Compound; System; Method; Remark; O 1s BE shift (initial state only) vs. mean O BE of the defect-free film [eV]; Initial-state oxygen 1s core-electron binding energy minus that of the same atom without the defect [eV]
indium gallium oxide (amorphous, 1 In per 2 Ga); "O atom (bonded to 2 In and 1 Ga; 3.87 Å from the defect) at interstitial H (charge +1; as a hydroxyl; nearest metals Ga at 2.2 Å, Ga at 2.4 Å, Ga at 2.7 Å, Ga at 2.7 Å and Ga at 2.8 Å)"; r²SCAN; "not checked against measurements; a learned potential made the glass; includes a lasting rearrangement of the glass; without the cell's charged background, about 0.2 eV higher per unit of positive charge; with the core hole its sign may differ"; 0.12; 0.05
amorphous In-Ga-Zn oxide (In:Ga:Zn = 1:1:4); "O atom (bonded to 1 Ga and 2 Zn; 3.57 Å from the defect) at an O vacancy (charge +2; the missing O was bonded to 4 Zn; nearest metals Zn at 1.9 Å, Zn at 2.0 Å, Zn at 2.2 Å, Zn at 2.5 Å and Zn at 3.4 Å)"; r²SCAN; "not checked against measurements; a learned potential made the glass; includes a lasting rearrangement of the glass; without the cell's charged background, about 0.2 eV higher per unit of positive charge; with the core hole its sign may differ"; 0.03; -0.14
gallium zinc oxide (amorphous, 2 Ga per 1 Zn); "O atom (bonded to 2 Ga and 1 Zn; 3.23 Å from the defect) at interstitial H (charge -1; as H on metal; nearest metals Ga at 1.6 Å, Ga at 2.5 Å, Zn at 2.6 Å, Ga at 2.9 Å and Ga at 3.1 Å)"; r²SCAN; "not checked against measurements; a learned potential made the glass; usually not the lowest form at this charge; without the cell's charged background, about 0.2 eV higher per unit of positive charge; with the core hole its sign may differ"; -0.53; 0.07
In-Ga-Zn oxide (amorphous, 2:3:1 metal atomic ratio); "O atom (bonded to 2 In and 1 Ga; 2.93 Å from the defect) at an O vacancy with one H 3.0 Å away (charge -1; as H on metal; the missing O was bonded to 2 Ga and 1 Zn; the metals nearest to the vacant site are Zn at 1.8 Å, In at 2.0 Å, In at 2.5 Å, Ga at 3.3 Å and Ga at 3.5 Å)"; r²SCAN; "not checked against measurements; a learned potential made the glass; metals trap two of the electrons, and in HSE06 such forms are almost never as stable as charge +1; includes a lasting rearrangement of the glass; without the cell's charged background, about 0.2 eV higher per unit of positive charge; with the core hole its sign may differ"; -0.06; 0.15
indium gallium oxide (amorphous, 2 In per 1 Ga); "O atom (bonded to 3 In and 1 Ga; 3.18 Å from the defect) at two interstitial H from a split H2 (charge 0; as one H on metal and a hydroxyl; the metals nearest to either H are In at 1.8 Å, Ga at 2.6 Å, In at 2.7 Å, In at 2.7 Å and In at 2.8 Å)"; r²SCAN; "not checked against measurements; a learned potential made the glass; with the core hole its sign may differ"; 0.58; -0.01
amorphous In-Ga-Zn oxide (In:Ga:Zn = 2:1:3); "O atom (bonded to 2 In and 2 Zn; 3.95 Å from the defect) at interstitial H (charge -1; as H on metal; nearest metals Zn at 1.6 Å, In at 1.9 Å, Zn at 2.4 Å, Zn at 2.5 Å and Ga at 2.9 Å)"; r²SCAN; "not checked against measurements; a learned potential made the glass; usually not the lowest form at this charge; without the cell's charged background, about 0.2 eV higher per unit of positive charge; with the core hole its sign may differ"; 0.03; -0.11
In-Ga-Zn oxide (amorphous, 2:1:2 metal atomic ratio); "O atom (bonded to 3 In and 1 Zn; 3.94 Å from the defect) at interstitial H (charge +1; as a hydroxyl; nearest metals In at 2.5 Å, In at 2.5 Å, In at 2.7 Å, Zn at 3.0 Å and In at 3.3 Å)"; r²SCAN; "not checked against measurements; a learned potential made the glass; without the cell's charged background, about 0.2 eV higher per unit of positive charge; with the core hole its sign may differ"; 0.38; 0.22
amorphous form of Ga2O3; "O atom (bonded to 3 Ga; 3.18 Å from the defect) at interstitial H (charge -1; as a hydroxyl; nearest metals Ga at 2.5 Å, Ga at 2.5 Å, Ga at 2.7 Å, Ga at 3.2 Å and Ga at 3.2 Å)"; r²SCAN; "not checked against measurements; a learned potential made the glass; metals trap two of the electrons; without the cell's charged background, about 0.2 eV higher per unit of positive charge; with the core hole its sign may differ"; -0.29; -0.07
amorphous In-Ga-Zn oxide (In:Ga:Zn = 2:1:1); "O atom (bonded to 3 In and 1 Zn; 3.49 Å from the defect) at interstitial H (charge -1; as a hydroxyl; nearest metals Zn at 2.4 Å, Zn at 2.4 Å, Ga at 2.8 Å, In at 2.9 Å and Ga at 3.0 Å)"; r²SCAN; "not checked against measurements; a learned potential made the glass; it may ionize in a larger cell; metals trap two of the electrons, and in HSE06 such forms are almost never as stable as charge +1; without the cell's charged background, about 0.2 eV higher per unit of positive charge; with the core hole its sign may differ"; -0.29; -0.32
gallium zinc oxide (amorphous, 5 Ga per 1 Zn); "O atom (bonded to 2 Ga and 1 Zn; 2.52 Å from the defect) at an O vacancy with one H 2.4 Å away (charge -1; as H on metal; the missing O was bonded to 3 Ga; the metals nearest to the vacant site are Ga at 1.5 Å, Ga at 1.7 Å, Ga at 2.1 Å, Ga at 3.1 Å and Zn at 3.4 Å)"; r²SCAN; "not checked against measurements; a learned potential made the glass; metals trap two of the electrons; without the cell's charged background, about 0.2 eV higher per unit of positive charge; with the core hole its sign may differ"; 0.00; -0.26
gallium zinc oxide (amorphous, 1 Ga per 1 Zn); "O atom (bonded to 2 Ga and 1 Zn; 3.54 Å from the defect) at an O vacancy with one H 2.5 Å away (charge -1; as H on metal; the missing O was bonded to 1 Ga and 2 Zn; the metals nearest to the vacant site are Ga at 1.6 Å, Zn at 1.7 Å, Zn at 2.2 Å, Ga at 2.9 Å and Ga at 3.3 Å)"; r²SCAN; "not checked against measurements; a learned potential made the glass; metals trap two of the electrons; without the cell's charged background, about 0.2 eV higher per unit of positive charge; with the core hole its sign may differ"; -0.17; -0.07
amorphous In-Ga oxide (In:Ga = 3:1); "O atom (bonded to 3 In and 1 Ga; 2.97 Å from the defect) at an O vacancy holding one H (charge -1; as H on metal; the missing O was bonded to 2 In and 2 Ga; nearest metals Ga at 1.8 Å, In at 2.3 Å, In at 2.6 Å, Ga at 3.4 Å and Ga at 3.5 Å)"; r²SCAN; "not checked against measurements; a learned potential made the glass; the structure isn't a minimum in HSE06; it may ionize in a larger cell; metals trap two of the electrons, and in HSE06 such forms are almost never as stable as charge +1; includes a lasting rearrangement of the glass; without the cell's charged background, about 0.2 eV higher per unit of positive charge; with the core hole its sign may differ"; 0.44; 0.08
amorphous In-Ga oxide (In:Ga = 1:1); "O atom (bonded to 2 In and 1 Ga; 3.33 Å from the defect) at an O vacancy holding one H (charge -1; as H on metal; the missing O was bonded to 1 In and 3 Ga; nearest metals In at 1.5 Å, Ga at 1.7 Å, Ga at 2.1 Å, Ga at 2.7 Å and Ga at 3.0 Å)"; r²SCAN; "not checked against measurements; a learned potential made the glass; metals trap two of the electrons, and in HSE06 such forms are almost never as stable as charge +1; includes a lasting rearrangement of the glass; without the cell's charged background, about 0.2 eV higher per unit of positive charge; with the core hole its sign may differ"; 0.07; -0.07
In-Ga-Zn oxide (amorphous, 10:1:1 metal atomic ratio); "O atom (bonded to 3 In; 3.56 Å from the defect) at an O vacancy holding one H (charge -1; as H on metal; the missing O was bonded to 3 In and 1 Ga; nearest metals In at 1.8 Å, Ga at 1.9 Å, In at 2.4 Å, In at 2.8 Å and In at 3.4 Å)"; r²SCAN; "not checked against measurements; a learned potential made the glass; it may ionize in a larger cell; metals trap two of the electrons, and in HSE06 such forms are almost never as stable as charge +1; without the cell's charged background, about 0.2 eV higher per unit of positive charge; with the core hole its sign may differ"; -1.19; -0.21
amorphous In-Ga oxide (In:Ga = 1:5); "O atom (bonded to 1 In and 2 Ga; 3.17 Å from the defect) at interstitial H (charge +1; as a hydroxyl; nearest metals Ga at 2.4 Å, Ga at 2.5 Å, Ga at 2.6 Å, In at 2.8 Å and Ga at 2.8 Å)"; r²SCAN; "not checked against measurements; a learned potential made the glass; without the cell's charged background, about 0.2 eV higher per unit of positive charge; with the core hole its sign may differ"; 0.19; 0.06
amorphous In-Ga-Zn oxide (In:Ga:Zn = 3:2:1); "O atom (bonded to 2 In, 1 Ga and 1 Zn; 3.50 Å from the defect) at an O vacancy (charge +2; the missing O was bonded to 1 In, 1 Ga and 1 Zn; nearest metals Ga at 2.2 Å, In at 2.5 Å, Zn at 2.6 Å, In at 3.1 Å and Ga at 3.5 Å)"; r²SCAN; "not checked against measurements; a learned potential made the glass; without the cell's charged background, about 0.2 eV higher per unit of positive charge; with the core hole its sign may differ"; 0.53; 0.00